amorphous HfO<sub>2</sub> with 6.7×10¹⁴ OH/cm², reaction O-H* + Hf(MeCp)2Me(OMe) → O-Hf(MeCp)2(OMe)* + CH4 (Hf(MeCp)2Me(OMe) = methoxo(methyl)bis(methylcyclopentadienyl)hafnium) at a full inhibitor layer of acetic acid (bound by AcOH + OH* → C2H3O2* + H2O; 6.7 per nm²), less one molecule per cell,, in-plane cell area 1.19 nm², pressure of the gas 10 Pa | transition-state theory on optB88-vdW//r2SCAN+rVV10 (remark: not checked against measurements; a lower path may exist; a spectator ligand has slipped on or left its metal; a surface atom is drawn up, over an unknown barrier; an unconfirmed saddle; one patch of a glass that a learned potential made; with estimated vibrations) | log10 of the net turnover frequency in s⁻¹ at 150 °C, neglecting competing reactions -13.2 | log10 of the net turnover frequency in s⁻¹ at 250 °C, neglecting competing reactions -11.6 | log10 of the net turnover frequency in s⁻¹ at 350 °C, neglecting competing reactions -10.5
amorphous SiO<sub>2</sub> with 4.1×10¹⁴ OH/cm², reaction O-[C3H9Si]* + HfCpCl3 → O-Hf(C5H5)Cl2* + [C3H9Si]Cl (HfCpCl3 = trichloro(cyclopentadienyl)hafnium) at a full inhibitor layer of (dimethylamino)trimethylsilane (bound by SiMe3(NMe2) + H* → SiC3H9* + C2H7N; 2.8 per nm²), less one molecule per cell,, in-plane cell area 1.45 nm², pressure of the gas 10 Pa | transition-state theory on optB88-vdW//r2SCAN+rVV10 (remark: not checked against measurements; one patch of a glass that a learned potential made; the slab has a lower form; with estimated vibrations) | log10 of the net turnover frequency in s⁻¹ at 150 °C, neglecting competing reactions -14.4 | log10 of the net turnover frequency in s⁻¹ at 250 °C, neglecting competing reactions -12.1 | log10 of the net turnover frequency in s⁻¹ at 350 °C, neglecting competing reactions -10.4